{"formula": "NiRhAl2", "sg": "P3m1", "case": "on the lattice of NiCuAl2", "xc": "HSE", "density of electronic states g(E) within roughly 0.2 eV on either side of the Fermi level [states/eV per atom]": 0.419, "average Fermi velocity [10⁵ m/s]": 5.465}
{"formula": "In4BP5", "sg": "R3m", "case": "on the lattice of Ga4BP5", "xc": "GGA-PBEsol", "density of electronic states g(E) within roughly 0.2 eV on either side of the Fermi level [states/eV per atom]": 0.072}
{"formula": "Mn5Al2", "sg": "C2/m", "case": "at 6 GPa", "xc": "r²SCAN", "density of electronic states g(E) within roughly 0.2 eV on either side of the Fermi level [states/eV per atom]": 0.825}
{"formula": "VMo3N4", "sg": "P-6m2", "xc": "GGA-PBEsol", "density of electronic states g(E) within roughly 0.2 eV on either side of the Fermi level [states/eV per atom]": 0.364, "polycrystalline shear modulus in the Voigt-Reuss-Hill approximation [GPa]": 249.4, "Hill Young's modulus E_H [GPa]": 612.4, "stiffness matrix element C11 [GPa]": 655.3, "stiffness matrix element C12 [GPa]": 204.5, "stiffness matrix element C13 [GPa]": 211.6}